DFT results

At the PET-OMat-S (machine-learned potential) level, Ti3Mo2Rh (P4/mmm) shows a bulk modulus of 174 GPa.

At the PBEsol level, Ti3VSi4 (Pmmm) shows a bulk modulus of 150 GPa.

At the SevenNet-0 (machine-learned potential) level, TaNbWCu (P4mm) shows a bulk modulus of 186 GPa.

At the PBEsol level, Ti2Pt2PbSi (R3m) shows a bulk modulus of 151 GPa.

According to PBEsol, Mn2WSi (Ama2) has a bulk modulus of 281 GPa.

According to r2SCAN, TaNbFe (Imma) has a bulk modulus of 218 GPa.

According to PBEsol, CaYSbS (R3m) has a bulk modulus of 56 GPa.

At the HSE06 level, Ti2Ni3Al (P4/mmm) shows a bulk modulus of 168 GPa.

At the rVV10 level, V2SSe2Te (P3m1) shows a bulk modulus of 38 GPa.

According to PET-OMat-S (machine-learned potential), Sc2N (I41/amd) has a bulk modulus of 111 GPa.

At the PBEsol level, In5AlAs2Sb4 (P3m1) shows a bulk modulus of 48 GPa.

At the PET-OMat-S (machine-learned potential) level, Cs5AuCl4 (I4/mmm) shows a bulk modulus of 11 GPa.

According to PBEsol, Mo5IrAl2 (P-4m2) has a bulk modulus of 245 GPa.

At the SevenNet-0 (machine-learned potential) level, Ti4AuGaC2 (P-6m2) shows a bulk modulus of 127 GPa.

According to r2SCAN, BaPb2MgO (P4/mmm) has a bulk modulus of 45 GPa.

According to PET-MAD-S 1.6 (machine-learned potential), InGa5PBi5 (P3m1) has a bulk modulus of 43 GPa.